Calculated properties

r2SCAN+rVV10 run on monolayer SnGeSe2 in the SnS structure, Ge and Se on top, Sn and Se at the bottom, in a form with no polar shift, on its own relaxed lattice (remark: not checked against measurements) finished: relative energy E_rel with the polar configuration as reference = 128.11 meV per 4-atom cell